When Al(hfac)(CH3) adsorbed on Ru(0001) (hfac: hexafluoroacetylacetonate) is calculated with r²SCAN+rVV10//rev-vdW-DF2 (remark: the same calculation in rev-vdW-DF2 missed its lab check), the formation energy (against Al(s), CH4(g), H2O(g), HF(g) and H2(g)) is 5.74 eV. We ran harmonic transition-state theory on r²SCAN+rVV10//rev-vdW-DF2 on the elementary step Rh(CH₃)(PF₃)₂* + * → Rh(PF₃)₂* + CH₃* on Rh(211) (remark: the same calculation in rev-vdW-DF2 missed its lab check on barriers; the slab's lower magnetic state isn't used) and found that its log10 of the forward rate constant in s⁻¹ (200 °C) is 12.0, its log10 of the forward rate constant in s⁻¹ (300 °C) is 12.2, its log10 of the forward rate constant in s⁻¹ (400 °C) is 12.4 and its log10 of the backward rate constant in s⁻¹ (300 °C, per site at unit coverages) is 6.5.